Computed values

We ran the Bethe-Salpeter equation (on r2SCAN's bands) on gamma-SnF2 and found that its binding energy of the lowest singlet exciton by the Bethe-Salpeter equation is 0.799 eV and its height of the lowest singlet exciton above the lowest triplet is 995.0 meV. We ran the Bethe-Salpeter equation (on r2SCAN's bands) on triclinic RbSb2F11 (space group P-1) (gap: G0W0) and found that its binding energy of the lowest singlet exciton by the Bethe-Salpeter equation is 2.947 eV, its height of the first bright exciton above the lowest singlet is 617 meV, its separation of the lowest singlet from the first that isn't dark is 302 meV, its total oscillator strength of the first bright exciton is 0.16 per nm³, its best-polarised oscillator strength of the first bright exciton is 0.5 per nm³ and its height of the lowest singlet exciton above the lowest triplet is 311.9 meV. We ran the Bethe-Salpeter equation (on r2SCAN's bands) on orthorhombic CsCuO (space group Pnma) and found that its binding energy of the lowest singlet exciton by the Bethe-Salpeter equation is 0.499 eV, its height of the first bright exciton above the lowest singlet is 0.000 meV, its total oscillator strength of the first bright exciton is 1.15 per nm³, its best-polarised oscillator strength of the first bright exciton is 3.4 per nm³ and its height of the lowest singlet exciton above the lowest triplet is 60.5 meV. When Cs2TlAgF6 (space group Fm-3m) is calculated with the Bethe-Salpeter equation (on r2SCAN's bands), the binding energy of the lowest singlet exciton by the Bethe-Salpeter equation is 0.551 eV.